DFT results

formula  space group  case  functional  remark  result
wurtzite Zn0.67Mg0.33O(0001) capacitor with Re(0001) electrodes under short-circuit boundary conditions  -  8 cation layers thick, ordered alloy with zigzag minority-cation chains, hcp Re strained to match the film, single domain  PBEsol on r²SCAN+rVV10 geometries  the same calculation in HSE06 missed its lab check; an interface reacted; a band edge is near the Fermi level in r2SCAN+rVV10, so carriers may spill into the film  electron barrier (interface that the polarization points away from) -0.61 eV; electron barrier (interface that the polarization points toward) 0.20 eV; hole barrier (interface that the polarization points away from) 2.22 eV; hole barrier (interface that the polarization points toward) 1.42 eV
rutile titanium(IV) oxide  -  Os_Ti defect, charge +3, spin 1/2, about D2h symmetry, nucleus: O with 3 Ti at 1.85 to 2.00 Å, 4.61 Å from the atom with the most spin, mean of 4 alike  hybrid DFT (HSE06)  -  principal ¹⁷O hyperfine value (smallest in size) -0.46 MHz; principal ¹⁷O hyperfine value (middle in size) -0.52 MHz; principal ¹⁷O hyperfine value (largest in size) -2.15 MHz; core-polarization part of the isotropic ¹⁷O hyperfine coupling 0.32 MHz
near-interfacial V_O in an amorphous ZrO2/Al2O3 bilayer, both layers amorphous  -  z = 3.2 Å into a-ZrO2 (z = 0 at interface 1), bonding neighbors: 3 Zr  hybrid DFT (HSE06)  one site in one model  net spin moment (charge state +1) 1 μB; shortest distance across the vacancy, Zr-Zr (charge state +1) 3.28 Å; largest Hirshfeld spin of one atom, on Zr (charge state +1) 0.31 μB
monoclinic hafnium(IV) oxide  P2_1/c  nearest-neighbor La_Hf–Ta_Hf pair, charge +1, spin 1/2, about C1 symmetry, nucleus: La with 7 O at 2.29 to 2.42 Å, part of the defect, 2.35 Å from the atom with the most spin  PBEsol on HSE06 geometries  the isotropic part lacks core polarization  isotropic ¹³⁹La hyperfine coupling a 94.1 MHz; axial ¹³⁹La hyperfine coupling b (A∥ = a + 2b) 46.7 MHz
aluminium arsenide  F-43m  Cu_Al at the As core of the 30° Shockley partial dislocation, Burgers vector 1/6⟨112⟩, line along ⟨110⟩, glide plane (111), core structure: glide set, with its core atoms paired along the line, one defect per 16.1 Å of line  DFT (r2SCAN)  this method missed its lab check in Si; includes the potential of a charged line, which depends on the cell  binding energy to the dislocation (positive if they attract, charge -1) 0.89 eV; binding energy to the dislocation (positive if they attract, charge -2) 0.75 eV
single Mg-for-Si substitution 2.6 Å under the mixed Si–Ti termination of Ti5Si3(0001)  -  -  BEEF-vdW on rescaled rev-vdW-DF2 geometries  the same calculation in rev-vdW-DF2 missed its lab check on pure metals; run without spin, though it may be magnetic; reference state: run without spin, though it may be magnetic  segregation energy (from the like site 5.1 Å deep, negative if this site is favored) -0.16 eV
the third intermediate in the aqueous cleavage of the Si-N bond of Si(NH2)2(OH)-NHSiH3 (a cluster model of silicon nitride) by acid hydrolysis with H3O⁺  -  4 further explicit waters, etchant at 1 mol/L, associative path; at this point: adduct  ωB97M-V/SMD//B3LYP-D4  -  Si-N Wiberg bond order (bond to the leaving group) 0.74; intrinsic atomic orbital charge on the central Si 1.79 e; intrinsic atomic orbital charge on the leaving N -1.18 e
aqueous cleavage of the Si-O bond of Si(OH)F2-OH by two HF  -  3 extra explicit H2O, [preassociated etchant] = 1 M, associative alternative to the lowest-energy path found  ωB97M-V/SMD//B3LYP-D4  this method missed its lab check  Gibbs energy barrier at 25 °C (largest rise from the reactants or any minimum reached first) 39.9 kJ/mol
amorphous In-Ga-O with In:Ga = 2:1  -  O atom (neighbours Ga at 1.80 Å (which has 4 O), In at 2.05 Å (6 O), In at 2.11 Å (6 O)), 1 eV broadening applied, energies calibrated with the experimental ZnO peak, for defect-free quenched realization 1 after reorganising to a lower-energy structure  LAK with a full core hole on r²SCAN geometries  such values missed their lab check; a learned potential made the glass  onset of the O K-edge absorption (where the cross-section reaches 0.25 Mb) 531.77 eV; centroid of the O K-edge absorption (over 528 to 548 eV) 538.77 eV; peak energy of the O K-edge absorption (1st of 2 peaks) 534.2 eV; peak energy of the O K-edge absorption (2nd of 2 peaks) 539.8 eV
the reaction HCOOH* + Cl* → HCOO* + HCl* on Ir(111) precovered with 7.8 Cl per nm²  -  1.03 nm² cell  optB88-vdW//rev-vdW-DF2  the same calculation in rev-vdW-DF2 missed its lab check on clean surfaces' barriers; the search may have missed a lower arrangement of the layer  activation barrier from the separately adsorbed reactants 0.76 eV; reverse activation barrier from the separately adsorbed products 0.63 eV
amorphous SiO2 on monolayer MoS2  -  S atom (bonded to 3 Mo at 2.36 to 2.37 Å; 0.7 Å from the defect's centre; 1.7 Å into the monolayer MoS2 from the interface) at an S vacancy (charge -1; spin moment 1 μB; 1.5 Å into the monolayer MoS2 from the interface) in a stack  HSE06 on HSE06+D3(BJ) geometries  one small model of the interface; includes a wider rearrangement of the stack; atoms move off their sites  intrinsic-atomic-orbital (IAO) charge of S (ground state) -0.20 e
amorphous Ga-Zn-O with Ga:Zn = 1:1  -  metal with a share of the trapped electrons at interstitial H (charge -1; with two electrons trapped on metals)  LAK ΔSCF on r²SCAN geometries  not checked against measurements; a learned potential made the glass; some sites may ionize in a larger cell; most sites include a lasting rearrangement of the glass  scatter (1σ) of the core-level Ga 2p binding-energy shift (over 38 sites where that is Ga) 0.27 eV; scatter (1σ) of the core-level Zn 2p binding-energy shift (over 27 sites where that is Zn) 0.39 eV
amorphous In-Ga-O with In:Ga = 1:2  -  O atom (bonded to 3 Ga; 3.84 Å from the defect) at interstitial H (charge -1; as H on metal; nearest metals Ga at 1.6 Å, In at 1.9 Å, Ga at 2.9 Å, Ga at 3.3 Å and In at 3.6 Å)  DFT (r2SCAN)  such values missed their lab check; a learned potential made the glass; usually not the lowest form at this charge  quadrupole coupling C_Q of ¹⁷O 5.21 MHz; field-gradient asymmetry η 0.35
diamond (carbon)  -  Y_C defect, Q = 0, S = 1/2, point group ~Cs  DD-PBE0 on HSE06 geometries  -  net spin on all the C atoms 0.88 electrons; net spin on all the Y atoms 0.12 electrons
(0001) surface of ruthenium, initially bare, with 1.3 nitrogen atoms added per square nanometer  -  recoil ejection of N from the surface, outermost N atom with 3 N-Ru bonds to the surface, 6.583 eV recoil along the outward surface normal, 0.76 nm² cell, 0 K, single trajectory  r²SCAN molecular dynamics  -  rise of the N (at 5.9 fs) 0.53 Å; rise of the N (at 13.69 fs) 1.05 Å; rise of the N (at 26.27 fs) 1.57 Å; rise of the N (at 42.99 fs) 2.05 Å; rise of the N (at 65.45 fs) 2.54 Å
α-Ga2O3 (R-3c) containing 1.3×10²¹ cm⁻³ substitutional Sn on Ga sites (3.12% site fraction)  -  neutral dopants in a periodic supercell, undoped r2SCAN lattice parameters, without SOC  DFT (r2SCAN)  not checked against measurements  number of free electrons per dopant 1